DFT results

With EAM (force field), we obtain for a (100)-oriented surface of Co3Pt4Ni2 [C2/m] (7.8 Å slab) a surface energy σ of 2.58 J/m².
With AM05, we obtain for a (100)-oriented surface of SrLa2Sn2 [P4/mbm] (9.0 Å slab) a surface energy σ of 1.02 J/m².
Calculations on a (100)-oriented surface of InSnBi [I4mm] (5.4 Å slab) with SOGGA (remark: doubtful: it includes the strain energy of another functional's geometry) yield a surface energy σ of 0.44 J/m².
Calculations on a (110)-oriented surface of PtAu3 [P4/mmm] (6.1 Å slab) with TM (remark: doubtful: it includes the strain energy of another functional's geometry) yield a surface energy σ of 1.67 J/m².
With PBEsol, we obtain for a (100)-oriented surface of LaScPt2Zn [I-4m2] (6.1 Å slab) a surface energy σ of 1.32 J/m².
With r2SCAN, we obtain for a (100)-oriented surface of MgCoB [P4/nmm] (10.5 Å slab) a surface energy σ of 2.09 J/m².
With PBEsol, we obtain for a (010)-oriented surface of MgHg2Se3 [Imm2] (12.9 Å slab) a surface energy σ of 0.20 J/m².
With HSE06, we obtain for a (10-10)-oriented surface of CoPtCu4 [P-3m1] (4.5 Å slab) (remark: doubtful: it includes the strain energy of another functional's geometry) a surface energy σ of 1.62 J/m².
Calculations on a (100)-oriented surface of FeIr8 [I4/mmm] (8.1 Å slab) with r2SCAN (remark: doubtful) yield a surface energy σ of 3.09 J/m².
With r2SCAN, we obtain for the (101) surface of Y4ScAg5 [P4/mmm] (10.3 Å film) a surface energy σ of 1.36 J/m².
Calculations on a (11-20)-oriented surface of LaAgSeTe [R-3m] (7.1 Å slab) with LDA (remark: doubtful: it includes the strain energy of another functional's geometry) yield a surface energy σ of 0.55 J/m².
Calculations on a (11-20)-oriented surface of ordered Cd0.4Zn0.6S0.4Se0.6 [R3m] (6.0 Å slab) with PBEsol yield a surface energy σ of 0.40 J/m².
Calculations on a (100)-oriented surface of UBC (uranium borocarbide) [Cmcm] (9.0 Å slab) with r²SCAN+SOC (remark: doubtful: it includes the strain energy of another functional's geometry) yield a surface energy σ of 2.84 J/m².
Calculations on a (110)-oriented surface of ZrMnRh2 [Fm-3m] (4.4 Å slab) with SevenNet-0 (machine-learned potential) yield a surface energy σ of 1.47 J/m².
With SG4, we obtain for a (001)-oriented surface of CaLa4N4 [I4/m] (7.9 Å slab) (remark: doubtful: it includes the strain energy of another functional's geometry) a surface energy σ of 0.70 J/m².
With r2SCAN, we obtain for the (010) surface of Ca2NiC2 [P-3m1] (8.9 Å film) a surface energy σ of 0.72 J/m².